{"formula": "CdI2", "case": "two-dimensional crystal, both in-plane lattice constants changed by +4%", "xc": "MACE-MPA-0 (machine-learned potential)", "lowest optical phonon frequency at Γ (imaginary shown as negative) [cm⁻¹]": 41.30}